Simulation summary

* SrMg6Cd2 [P4/mmm], (112) surface: r²SCAN surface energy 0.65 J/m2
* BN [F4̄3m], (331) facet: r²SCAN (remark: may be polar) surface energy 4.00 J/m2
* ScTc3C [Pm-3m], (211) surface: PBEsol surface energy 2.61 J/m2
* Sn₈P₇S [Fm3̄m], (111) facet: r²SCAN surface energy 0.49 J/m2
* zinc-blende BP, (110) facet: r²SCAN surface energy 2.10 J/m2
* NaI [Fm3̄m], (100) facet: r²SCAN+rVV10 surface energy 0.20 J/m2
* rock-salt PbPo, (211) facet: r²SCAN+rVV10 surface energy 0.45 J/m2
* Li₂CdGe [F4̄3m], (331) facet: r²SCAN surface energy 0.69 J/m2
* PrPd2Si2 [I4/mmm], (112) surface: r²SCAN surface energy 1.36 J/m2
* ThPd₂Si₂ [I4/mmm], (102) facet: PBEsol surface energy 1.71 J/m2
* rutile-type MgH₂, (101) facet: r²SCAN surface energy 0.68 J/m2
* Sn9P8S [I4/mmm], (112) surface: PBEsol surface energy 0.58 J/m2
* NiMnF₆ [R3̄], (0001) facet: r²SCAN+U surface energy 0.61 J/m2
* PrCu2Si2 [I4/mmm], (103) surface: r²SCAN surface energy 1.31 J/m2
* TaNiAs₂ [Pnma], (100) facet, NM calculation: r²SCAN surface energy 0.92 J/m2
* KLa4Ti3NbO15 [P-3], (10-10) surface: r²SCAN surface energy 1.14 J/m2